compound	system	theory	remark	result
non-crystalline HfO2 with 6.7 surface OH groups per square nanometer	reaction O-H* + Ru(EtCp)2 → O-Ru(EtCp)* + EtCpH (Ru(EtCp)2 = bis(ethylcyclopentadienyl)ruthenium) at a full inhibitor layer of trimethoxy(propyl)silane (bound by Si(nPr)(OMe)3 + H* → SiC5H13O2* + CH4O; 2.5 per nm²), less one molecule per cell,, surface cell area 1.19 nm², p = 10 Pa	transition-state theory on rev-vdW-DF2//r²SCAN+rVV10	not checked against measurements; a surface atom is drawn up, over an unknown barrier; an unconfirmed saddle; one patch of a glass that a learned potential made; the separated products may be too high; with estimated vibrations	log10 of the net rate per site in s⁻¹ at 150 °C, ignoring competing reactions -31.1; log10 of the net rate per site in s⁻¹ at 250 °C, ignoring competing reactions -24.5; log10 of the net rate per site in s⁻¹ at 350 °C, ignoring competing reactions -20.4
bare ruthenium(0001)	reaction SiMe2(tBu)(NMe2) → C8H20NSi* + H* (by C-H scission; SiMe2(tBu)(NMe2) = (tert-butyl)(dimethylamino)dimethylsilane), surface cell area 1.01 nm², p = 10 Pa	transition-state theory on r²SCAN+rVV10	this method missed its lab check on sticking probabilities; assumes that the H is carried off	log10 of the net rate per site in s⁻¹ at 150 °C, ignoring competing reactions 4.3; log10 of the net rate per site in s⁻¹ at 250 °C, ignoring competing reactions 4.3; log10 of the net rate per site in s⁻¹ at 350 °C, ignoring competing reactions 4.2; log10 of the net rate per site in s⁻¹ at 450 °C, ignoring competing reactions 4.1
bare tungsten(110)	reaction triazole → C2H3N3* (with its ring open; triazole = 1,2,4-triazole), surface cell area 1.13 nm², p = 10 Pa	transition-state theory on optB88-vdW//r²SCAN+rVV10	r2SCAN+rVV10 missed its lab check on sticking probabilities; with estimated vibrations	log10 of the net rate per site in s⁻¹ at 150 °C, ignoring competing reactions 4.5; log10 of the net rate per site in s⁻¹ at 250 °C, ignoring competing reactions 4.4; log10 of the net rate per site in s⁻¹ at 350 °C, ignoring competing reactions 4.4; log10 of the net rate per site in s⁻¹ at 450 °C, ignoring competing reactions 4.4
NH2/NH-terminated amorphous Si3N4 (4.3 NH2/nm², 4.3 NH/nm²)	reaction [C11H19O2]* + Ru(tmm)(CO)3 → [C11H19O2]Ru(tmm)(CO)2* + CO (Ru(tmm)(CO)3 = tricarbonyl(trimethylenemethane)ruthenium) at a full inhibitor layer of 2,2,6,6-tetramethyl-3,5-heptanedione (enol) (bound by Hthd + NH2* → C11H19O2* + NH3; 1.7 per nm²), surface cell area 1.16 nm², p = 10 Pa	transition-state theory on optB88-vdW//r²SCAN+rVV10	not checked against measurements; an unconfirmed saddle; its edge-sharing tetrahedra may be unusually reactive; one patch of a glass that a learned potential made; the slab has a lower form; with estimated vibrations	log10 of the net rate per site in s⁻¹ at 150 °C, ignoring competing reactions -22.9; log10 of the net rate per site in s⁻¹ at 250 °C, ignoring competing reactions -18.6; log10 of the net rate per site in s⁻¹ at 350 °C, ignoring competing reactions -15.6
SiOCH model surface of methylated a-SiO2 (2.8 Si-CH3/nm², 1.4 OH/nm²)	reaction O-H* + Ru(cymene)(chd) → O-Ru(chd)(cymene·H)* (Ru(cymene)(chd) = (1,3-cyclohexadiene)(p-cymene)ruthenium), surface cell area 1.45 nm², p = 10 Pa	transition-state theory on HSE06-D3(BJ)//r²SCAN+rVV10	r2SCAN+rVV10 missed its lab check on sticking probabilities; a lower path may exist; one patch of a glass that a learned potential made; the product can fall back, so it assumes a further step that takes 1 s; the slab may have a lower form; with estimated vibrations	log10 of the net rate per site in s⁻¹ at 150 °C, ignoring competing reactions -16.3; log10 of the net rate per site in s⁻¹ at 250 °C, ignoring competing reactions -16.3; log10 of the net rate per site in s⁻¹ at 350 °C, ignoring competing reactions -16.3; log10 of the net rate per site in s⁻¹ at 450 °C, ignoring competing reactions -16.3
non-crystalline TiO2 with 4.1 surface OH groups per square nanometer	reaction [C2H5O]* + Ru(EtCp)2 → EtCp* + [C2H5O]Ru(EtCp) (Ru(EtCp)2 = bis(ethylcyclopentadienyl)ruthenium) at a full inhibitor layer of ethanol (bound by EtOH + OH* → C2H5O* + H2O; 4.1 per nm²), less one molecule per cell,, surface cell area 1.46 nm², p = 10 Pa	transition-state theory on HSE06-D3(BJ)//r²SCAN+rVV10	not checked against measurements; from a constrained structure, not a true saddle; one patch of a glass that a learned potential made; the constraint may raise the top; the products lie above the transition state; the separated products may be too high; with estimated vibrations	log10 of the net rate per site in s⁻¹ at 150 °C, ignoring competing reactions -26.8; log10 of the net rate per site in s⁻¹ at 250 °C, ignoring competing reactions -21.3; log10 of the net rate per site in s⁻¹ at 350 °C, ignoring competing reactions -17.9
non-crystalline Al2O3 with 7.2 surface OH groups per square nanometer	reaction [C5HF6O2]* + MoCl5 → Cl* + [C5HF6O2]MoCl4* at a full inhibitor layer of hexafluoroacetylacetone (enol) (bound by Hhfac + OH* → C5HO2F6* + H2O; 2.7 per nm²), surface cell area 1.11 nm², p = 10 Pa	transition-state theory on r²SCAN+rVV10	not checked against measurements; from a constrained structure, not a true saddle; one patch of a glass that a learned potential made; the final products' energy is unknown; the slab has a lower form; with estimated vibrations	log10 of the net rate per site in s⁻¹ at 250 °C, ignoring competing reactions -32.7; log10 of the net rate per site in s⁻¹ at 400 °C, ignoring competing reactions -26.0; log10 of the net rate per site in s⁻¹ at 550 °C, ignoring competing reactions -21.7
pristine TiN(100)	reaction WF6 → WF5* + F* at a full inhibitor layer of acetic acid (bound by AcOH → C2H3O2* + ½ H2; 5.6 per nm²), surface cell area 1.78 nm², p = 10 Pa	transition-state theory on rev-vdW-DF2//r²SCAN+rVV10	not checked against measurements; from a constrained structure, not a true saddle; its electronic state is in doubt; other bonds change too; the adsorbed precursor is ionized, so this holds only at about one per cell; the inhibitors move aside, over an unknown barrier; the product can fall back, so it assumes a further step that takes 1 s; with estimated vibrations	log10 of the net rate per site in s⁻¹ at 250 °C, ignoring competing reactions -9.5; log10 of the net rate per site in s⁻¹ at 400 °C, ignoring competing reactions -10.2; log10 of the net rate per site in s⁻¹ at 550 °C, ignoring competing reactions -10.7
bare molybdenum(110)	reaction [C5H4N]* + Ru(EtCp)2 → EtCp* + [C5H4N]Ru(EtCp)* (Ru(EtCp)2 = bis(ethylcyclopentadienyl)ruthenium) at a full inhibitor layer of pyridine (bound by pyridine → C5H4N* + ½ H2; 4.6 per nm²), less one molecule per cell,, surface cell area 1.54 nm², p = 10 Pa	transition-state theory on r²SCAN+rVV10	not checked against measurements; from a constrained structure, not a true saddle; the final products' energy is unknown; with estimated vibrations	log10 of the net rate per site in s⁻¹ at 150 °C, ignoring competing reactions -33.5; log10 of the net rate per site in s⁻¹ at 250 °C, ignoring competing reactions -27.4; log10 of the net rate per site in s⁻¹ at 350 °C, ignoring competing reactions -23.2
non-crystalline Ta2O5 with 4.7 surface OH groups per square nanometer	reaction Ru(EtCp)(NC4H4) → RuC11H13N(H)* (in which the surface's O-H bond parts, with what it took from the surface in brackets; Ru(EtCp)(NC4H4) = (ethylcyclopentadienyl)(pyrrolyl)ruthenium), surface cell area 1.27 nm², p = 10 Pa	transition-state theory on ωB97M-V//r²SCAN+rVV10	r2SCAN+rVV10 missed its lab check on sticking probabilities; no saddle was found; one patch of a glass that a learned potential made; the path is probably at a poor site; the product can fall back, so it assumes a further step that takes 1 s; the slab has a lower form	log10 of the net rate per site in s⁻¹ at 150 °C, ignoring competing reactions -4.4; log10 of the net rate per site in s⁻¹ at 250 °C, ignoring competing reactions -3.7; log10 of the net rate per site in s⁻¹ at 350 °C, ignoring competing reactions -3.2; log10 of the net rate per site in s⁻¹ at 450 °C, ignoring competing reactions -3.8
bare Cu(111)	reaction EtOH → C2H5O* + H* (by C-H scission; EtOH = ethanol), 0.88 nm² cell, gas at 10 Pa	transition-state theory on rev-vdW-DF2//r²SCAN+rVV10	this method missed its lab check on sticking probabilities; assumes that the H is carried off; with estimated vibrations	log10 of the net rate per site in s⁻¹ at 150 °C, ignoring competing reactions -7.9; log10 of the net rate per site in s⁻¹ at 250 °C, ignoring competing reactions -6.2; log10 of the net rate per site in s⁻¹ at 350 °C, ignoring competing reactions -5.0; log10 of the net rate per site in s⁻¹ at 450 °C, ignoring competing reactions -4.1
hydroxylated m-ZrO2(-111) with 4.5 bridging OH/nm²	reaction MoCl5 → MoCl4* + Cl* at a full inhibitor layer of acetylacetone (enol) (bound by Hacac + OH* → C5H7O2* + H2O; 3.0 per nm²), surface cell area 1.33 nm², p = 10 Pa	transition-state theory on r²SCAN+rVV10	not checked against measurements; an unconfirmed saddle; the adsorbed precursor is ionized, so this holds only at about one per cell; the product can fall back, so it assumes a further step that takes 1 s; with estimated vibrations	log10 of the net rate per site in s⁻¹ at 250 °C, ignoring competing reactions -14.2; log10 of the net rate per site in s⁻¹ at 400 °C, ignoring competing reactions -14.2; log10 of the net rate per site in s⁻¹ at 550 °C, ignoring competing reactions -14.1